Simulation summary

crystal  system  functional  remark  result
alpha-cristobalite SiO2 (101) surface, single silanol coverage 4.9 /nm²  reaction O-WF5* + GeH4 → O-WHF4* + GeH3F (ligand swap with a co-reactant; following O-H* + WF6 → O-WF5* + HF; the grafted W is bonded to one O of the surface), surface supercell of 1.63 nm²  transition-state theory on ωB97M-V//r2SCAN+rVV10  not checked against measurements; the products lie above the transition state  log10 of the gas-surface reaction rate in s⁻¹ per free site at a reactant gas pressure of 1 Torr and 100 °C -13.9; log10 of the gas-surface reaction rate in s⁻¹ per free site at a reactant gas pressure of 1 Torr and 200 °C -10.6; log10 of the gas-surface reaction rate in s⁻¹ per free site at a reactant gas pressure of 1 Torr and 300 °C -8.5; log10 of the gas-surface reaction rate in s⁻¹ per free site at a reactant gas pressure of 1 Torr and 400 °C -6.9; log k (base 10, s⁻¹) referenced to the adsorbed state, T = 100 °C -7.8; log k (base 10, s⁻¹) referenced to the adsorbed state, T = 200 °C -3.9
H-covered Si(110) surface, apart from the reacting sites  reaction SiCl4(g) → SiCl3* + Cl* (dissociative adsorption) at two bonded surface atoms (bare Si and bare Si), surface supercell of 1.25 nm²  transition-state theory on RPBE//r2SCAN+rVV10  r2SCAN+rVV10 missed its lab check on barriers  log10 of the gas-surface reaction rate in s⁻¹ per free site at a reactant gas pressure of 1 Torr and 400 °C -5.6; log10 of the gas-surface reaction rate in s⁻¹ per free site at a reactant gas pressure of 1 Torr and 600 °C -3.9; log10 of the gas-surface reaction rate in s⁻¹ per free site at a reactant gas pressure of 1 Torr and 800 °C -2.9; log10 of the gas-surface reaction rate in s⁻¹ per free site at a reactant gas pressure of 1 Torr and 1000 °C -2.1